Computed values

Crystal  System  Method  Remark  Result
amorphous In-Ga oxide (In:Ga = 1:5)  O atom (neighbours Ga at 1.84 Å (which has 4 O), Ga at 1.84 Å (4 O), In at 2.26 Å (6 O)), defect-free, quenched sample 3, 1 eV broadening, energy scale calibrated to ZnO's measured peak  LAK with a full core hole on r2SCAN geometries  such values missed their lab check; a learned potential made the glass  rising-edge energy at 0.25 Mb in the O K-edge absorption spectrum 532.51 eV; O K-edge absorption centroid position in the 528–548 eV window 538.32 eV; O K-edge NEXAFS peak position (1st of 2) 534.3 eV; position of the 2nd of 2 oxygen K-edge absorption peaks 539.3 eV
gallium zinc oxide (amorphous, 2 Ga per 1 Zn)  O atom (neighbours Ga at 1.82 Å (which has 4 O), Ga at 1.92 Å (5 O), Ga at 1.94 Å (4 O); 2.7 Å from the defect) at an O vacancy (charge 0; the missing O was bonded to 2 Ga and 1 Zn; nearest metals Zn at 1.5 Å, Ga at 1.6 Å, Ga at 1.8 Å, Ga at 3.1 Å and Ga at 3.3 Å), broadening of 1 eV, energy axis shifted so the ZnO peak matches experiment  r2SCAN with half a core hole  such values missed their lab check; a learned potential made the glass  rising-edge energy at 0.25 Mb in the O K-edge absorption spectrum 532.72 eV; O K-edge absorption centroid position in the 528–548 eV window 539.27 eV; O K-edge NEXAFS peak position (1st of 2) 535.6 eV; position of the 2nd of 2 oxygen K-edge absorption peaks 540.1 eV
amorphous InGaZnO$_{4}$ quenched at 3 K/ps  O atom (of a hydroxyl; neighbours Zn at 2.01 Å (which has 4 O), Zn at 2.03 Å (4 O), In at 2.19 Å (6 O); H at 1.004 Å; 1.0 Å from the defect) at interstitial H (charge +1; as a hydroxyl; nearest metals Zn at 2.4 Å, Zn at 2.4 Å, In at 2.6 Å, Zn at 2.7 Å and In at 2.9 Å), broadening of 1 eV, energy axis shifted so the ZnO peak matches experiment  r2SCAN with half a core hole  such values missed their lab check; a learned potential made the glass  rising-edge energy at 0.25 Mb in the O K-edge absorption spectrum 534.16 eV; O K-edge absorption centroid position in the 528–548 eV window 540.22 eV; O K-edge XAS peak position (only peak) 540.1 eV